Calculated properties

Calculations on Li5NbO5 (space group C2/c) with DFT-r2SCAN yield an E_f of -2.43 eV per atom.

With PBEsol+SOC, we obtain for the Sr-Au-Al compound SrAu2Al2 (space group P4/nmm) an rms Fermi velocity √⟨v_F²⟩ of 0.59 ×10⁶ m/s, an electron–phonon coupling-weighted log-average phonon energy ħω_log of 8.8 meV, a coupling-weighted RMS phonon energy of 16 meV, a λ⟨(ħω)²⟩ of 130 meV², a median phonon energy weighted by α²F(ω)/ω of 7.6 meV and a phonon cutoff energy of 36 meV.

Calculations on Mg2CdSeS2 (space group Cmc21) with r2SCAN and r2SCAN+rVV10 (remark: signs depend on the cell's orientation) yield a r42^el of 0.54 pm/V, a r23^el of 0.55 pm/V, a r33^el of -0.87 pm/V, a r51^el of 0.48 pm/V and a r13^el of 0.49 pm/V.

Calculations on Ga1 La1 O1 S2 (space group Pbcm) (temp. 600 K) with DFT-r2SCAN yield a lattice thermal conductivity (κ_l) along [100] of 1.3 W m-1 K-1, a κ_ph ∥ b of 1.4 W m-1 K-1 and a κ_L,c of 1.7 W m-1 K-1.